Within r2SCAN+rVV10, Cr2Sn2S5 (space group P1) is found to have a formation enthalpy of -0.79 eV atom⁻¹.

TiHS (space group P-6m2) was studied in r2SCAN, where its density equals 4.19 g cm⁻³, its E_compound − E_competing phases equals 128 meV atom⁻¹, its cohesive energy per atom equals 4.30 eV atom⁻¹ and its N(EF) equals 0.65 per eV per atom.

PdGaF7 (space group C2) was studied in r2SCAN+rVV10, where its density equals 4.95 g cm⁻³, its E_compound − E_competing phases equals 15 meV atom⁻¹ and its cohesive energy per atom equals 3.59 eV atom⁻¹.

Within r2SCAN+rVV10, InPt2ScTe5 (space group C2/m) (spin polarisation off) is found to have a formation enthalpy of -0.71 eV atom⁻¹.

Pd6GeSb2 (space group P-62m) was studied in r2SCAN, where its magnetic moment equals 0.00 μ_B/atom.

LiMo2O4 (space group Cc) was studied in r2SCAN+U, where its G-modulus equals 45 GPa and its Young modulus equals 115 GPa.

Within r2SCAN, Ir3Ni2Th (space group P6/mmm) is found to have a formation enthalpy of -0.57 eV atom⁻¹.

As2Ca3 (space group R-3c) was studied in r2SCAN, where its volume per atom equals 31.1 Å³ per atom.

Cu3AlAs2 (space group Cm) was studied in r2SCAN+rVV10, where its density equals 6.19 g cm⁻³, its E_compound − E_competing phases equals 36 meV atom⁻¹, its cohesive energy per atom equals 3.88 eV atom⁻¹ and its N(EF) equals 0.23 per eV per atom.

Within r2SCAN, FeRu (space group P-6m2) is found to have a density of 10.11 g cm⁻³, a cohesive energy per atom of 5.34 eV atom⁻¹ and a N(EF) of 0.745 per eV per atom.

anti-K2NiF4-type Ba4OSb2 was studied in r2SCAN, where its G-modulus equals 23 GPa and its Young modulus equals 57 GPa.

Within r2SCAN, Si8Sr (01-11) (space group P-3m1) is found to have a γ_surf of 1.16 J/m^2.